Computed values

With DFT-r2SCAN, we obtain for Ba2Ca2Ni3C5 [C2/m] a −Re(ε)/Im(ε) at a wavelength of 532 nm of 0.00, a reflectance R at λ = 532 nm of 33 % and a visible light transmittance of a film 10 nm thick of 47 %.
Calculations on Sn2SrAs2 [No. 166] with DFT-r2SCAN yield a −Re(ε)/Im(ε) at a wavelength of 532 nm of 0.00, a reflectance R at λ = 532 nm of 46 % and a visible light transmittance of a film 10 nm thick of 25 %.
With r²SCAN+rVV10, we obtain for rock-salt SnTe a −Re(ε)/Im(ε) at a wavelength of 532 nm of 0.58, a reflectance R at λ = 532 nm of 68 % and a visible light transmittance of a film 10 nm thick of 12 %.
Calculations on Bi2Sn2Sr [No. 166] with DFT-r2SCAN yield a −Re(ε)/Im(ε) at a wavelength of 532 nm of 0.00, a reflectance R at λ = 532 nm of 61 % and a visible light transmittance of a film 10 nm thick of 12 %.
Calculations on linzhiite (FeSi2) with DFT-r2SCAN yield a −Re(ε)/Im(ε) at a wavelength of 532 nm of 0.00, a reflectance R at λ = 532 nm of 44 %, a visible light transmittance of a film 10 nm thick of 26 % and a reflectivity difference ΔR between polarisations at λ = 532 nm of 15 points.